Simulation summary

DFT (r2SCAN) gives a substitutional fluorine impurity (F_O) in low-density (5.24 g cm⁻³) amorphous InGaZnO4 (charge +1, as a fluoride ion, with F bonded to In at 2.11 Å, In at 2.13 Å, Zn at 2.38 Å) (remark: a learned potential made the glass) a highest harmonic wavenumber of the defect's atoms, with the host held of 446 cm-1 and a Bader charge of that F of -0.78 e.
DFT (r2SCAN) predicts that one added water molecule (whole or as two hydroxyls) in amorphous In-Ga-Zn oxide (In:Ga:Zn = 3:1:1) (charge 0, as two hydroxyls, with O bonded to In at 2.20 Å, In at 2.21 Å, In at 2.42 Å, and O bonded to Ga at 1.88 Å, In at 2.16 Å) (remark: a learned potential made the glass) has a highest harmonic wavenumber of the defect's atoms, with the host held of 3658 cm-1 and a mean Bader charge of that O of -1.28 e.
DFT (r2SCAN) predicts that chlorine incorporated in place of oxygen in an amorphous oxide of In, Ga and Zn in the atomic ratio 5:1:6 (charge -1, as a chloride ion, with two electrons trapped near it, with Cl bonded to Ga at 2.23 Å, In at 2.66 Å, In at 2.82 Å) (remark: a learned potential made the glass; in a larger cell the conduction band may take its electrons) has a highest harmonic wavenumber of the defect's atoms, with the host held of 292 cm-1 and a Bader charge of that Cl of -0.61 e.
DFT (r2SCAN) gives nitrogen incorporated in place of oxygen in an amorphous oxide of In, Ga and Zn in the atomic ratio 10:1:1 (charge -1, as a nitride ion, with N bonded to Ga at 1.88 Å, In at 2.16 Å, In at 2.20 Å) (remark: a learned potential made the glass; in a larger cell the conduction band may take its electrons) a highest harmonic wavenumber of the defect's atoms, with the host held of 630 cm-1 and a Bader charge of that N of -1.56 e.
DFT (r2SCAN) gives oxygen interstitial (O_i) in amorphous Ga-Zn oxide with Ga:Zn = 5:1 (charge -2, as an oxide ion, with O bonded to Ga at 1.84 Å, Ga at 1.98 Å, Ga at 2.02 Å) (remark: a learned potential made the glass) a highest harmonic wavenumber of the defect's atoms, with the host held of 663 cm-1 and a Bader charge of that O of -1.35 e.
DFT (r2SCAN) predicts that fluorine incorporated in place of oxygen in an amorphous oxide of In, Ga and Zn in the atomic ratio 1:3:6 (charge -1, as a fluoride ion, with two electrons trapped near it, with F bonded to Ga at 2.01 Å, Zn at 2.13 Å, Zn at 2.25 Å) (remark: a learned potential made the glass; in a larger cell the conduction band may take its electrons) has a highest harmonic wavenumber of the defect's atoms, with the host held of 302 cm-1 and a Bader charge of that F of -0.81 e.
DFT (r2SCAN) gives fluorine incorporated in place of oxygen in an amorphous oxide of In, Ga and Zn in the atomic ratio 5:1:3 (charge -1, as a fluoride ion, with two electrons trapped near it, with F bonded to In at 2.06 Å, In at 2.13 Å) (remark: a learned potential made the glass; in a larger cell the conduction band may take its electrons) a highest harmonic wavenumber of the defect's atoms, with the host held of 472 cm-1 and a Bader charge of that F of -0.79 e.
DFT (r2SCAN) gives O_i in amorphous In2O3 (charge -2, as an oxide ion, with O bonded to In at 2.06 Å, In at 2.20 Å, In at 2.27 Å, In at 2.45 Å) (remark: a learned potential made the glass) a highest harmonic wavenumber of the defect's atoms, with the host held of 557 cm-1 and a Bader charge of that O of -1.31 e.
DFT (r2SCAN) gives nitrogen incorporated in place of oxygen in an amorphous oxide of In, Ga and Zn in the atomic ratio 1:1:2 (charge -1, as a nitride ion, with N bonded to Ga at 1.83 Å, Ga at 1.87 Å, Zn at 1.92 Å, In at 2.26 Å) (remark: a learned potential made the glass) a highest harmonic wavenumber of the defect's atoms, with the host held of 792 cm-1 and a Bader charge of that N of -1.62 e.
DFT (r2SCAN) predicts that O interstitial in amorphous In-Ga-Zn-O (In:Ga:Zn = 4:1:1) (charge -2, as an oxide ion, with O bonded to Ga at 1.82 Å, Zn at 1.98 Å, In at 2.12 Å) (remark: a learned potential made the glass) has a highest harmonic wavenumber of the defect's atoms, with the host held of 643 cm-1 and a Bader charge of that O of -1.30 e.
DFT (r2SCAN) gives F interstitial in amorphous In-Ga-Zn-O (In:Ga:Zn = 1:2:1) (fluoride-type F with bonds of 2.10 Å to Ga and of 2.23 and 2.26 Å to In, defect in the -1 state) (remark: a learned potential made the glass) a highest harmonic wavenumber of the defect's atoms, with the host held of 406 cm-1 and a Bader charge of that F of -0.81 e.
DFT (r2SCAN) gives chlorine incorporated in place of oxygen in an amorphous oxide of In, Ga and Zn in the atomic ratio 4:2:3 (charge +1, as a chloride ion, with Cl bonded to In at 2.48 Å, In at 2.67 Å, In at 2.75 Å) (remark: a learned potential made the glass) a highest harmonic wavenumber of the defect's atoms, with the host held of 281 cm-1 and a Bader charge of that Cl of -0.66 e.
DFT (r2SCAN) gives chlorine substituting for oxygen in amorphous indium zinc oxide with In:Zn = 1:5 (charge +1, as a chloride ion, with Cl bonded to Zn at 2.39 Å, Zn at 2.42 Å, Zn at 2.44 Å, In at 2.72 Å) (remark: a learned potential made the glass) a highest harmonic wavenumber of the defect's atoms, with the host held of 248 cm-1 and a Bader charge of that Cl of -0.66 e.
DFT (r2SCAN) predicts that chlorine interstitial (Cl_i) in amorphous In-Ga oxide with In:Ga = 1:2 (charge -1, as a chloride ion, with Cl bonded to Ga at 2.46 Å, Ga at 2.47 Å, In at 2.88 Å) (remark: a learned potential made the glass) has a highest harmonic wavenumber of the defect's atoms, with the host held of 258 cm-1 and a Bader charge of that Cl of -0.68 e.
DFT (r2SCAN) gives fluorine interstitial (F_i) in amorphous Ga-Zn oxide with Ga:Zn = 1:1 (total charge -1, fluoride configuration, first shell of F: 3 Zn at 1.95, 1.97 and 2.43 Å) (remark: a learned potential made the glass) a highest harmonic wavenumber of the defect's atoms, with the host held of 467 cm-1 and a Bader charge of that F of -0.79 e.
DFT (r2SCAN) predicts that fluorine interstitial (F_i) in amorphous In-Zn oxide with In:Zn = 1:1 (total charge -1, fluoride configuration, first shell of F: 3 Zn at 2.00, 2.11 and 2.27 Å) (remark: a learned potential made the glass) has a highest harmonic wavenumber of the defect's atoms, with the host held of 416 cm-1 and a Bader charge of that F of -0.81 e.
DFT (r2SCAN) gives nitrogen substituting for oxygen in amorphous indium gallium oxide with In:Ga = 3:1 (-1 charge state, nitride N coordinated by one Ga (1.86 Å) and three In (2.23, 2.25, 2.29 Å)) (remark: a learned potential made the glass) a highest harmonic wavenumber of the defect's atoms, with the host held of 685 cm-1 and a Bader charge of that N of -1.55 e.
DFT (r2SCAN) gives F on O's site in amorphous In-Ga-Zn oxide (In:Ga:Zn = 2:2:1) (charge -1, as a fluoride ion, with two electrons trapped near it, with F bonded to Zn at 2.05 Å, Zn at 2.13 Å, In at 2.49 Å) (remark: a learned potential made the glass; in a larger cell the conduction band may take its electrons) a highest harmonic wavenumber of the defect's atoms, with the host held of 304 cm-1 and a Bader charge of that F of -0.82 e.
DFT (r2SCAN) gives the H2O/2OH defect from one additional water molecule in amorphous In-Ga-Zn-O (cation composition 1:3:2) (charge 0, as two hydroxyls, with O bonded to Zn at 2.09 Å, In at 2.27 Å, In at 2.31 Å, and O bonded to Ga at 2.00 Å, Ga at 2.05 Å) (remark: a learned potential made the glass) a highest harmonic wavenumber of the defect's atoms, with the host held of 3710 cm-1 and a mean Bader charge of that O of -1.26 e.
DFT (r2SCAN) gives F interstitial in amorphous In-Ga-Zn-O (In:Ga:Zn = 1:4:1) (q = -1, fluoride, d(F–Ga) = 1.91 Å, d(F–In) = 2.20 Å) (remark: a learned potential made the glass) a highest harmonic wavenumber of the defect's atoms, with the host held of 433 cm-1 and a Bader charge of that F of -0.80 e.
DFT (r2SCAN) predicts that fluorine substituting for oxygen in amorphous gallium zinc oxide with Ga:Zn = 1:5 (charge -1, as a fluoride ion, with two electrons trapped near it, with F bonded to Zn at 2.00 Å, Zn at 2.06 Å) (remark: a learned potential made the glass; the ion has left its site, so it's more like an interstitial near a neutral vacancy) has a highest harmonic wavenumber of the defect's atoms, with the host held of 378 cm-1 and a Bader charge of that F of -0.80 e.
DFT (r2SCAN) gives fluorine substituting for oxygen in amorphous indium zinc oxide with In:Zn = 1:3 (charge +1, as a fluoride ion, with F bonded to Zn at 2.07 Å, Zn at 2.14 Å, In at 2.25 Å) (remark: a learned potential made the glass) a highest harmonic wavenumber of the defect's atoms, with the host held of 356 cm-1 and a Bader charge of that F of -0.80 e.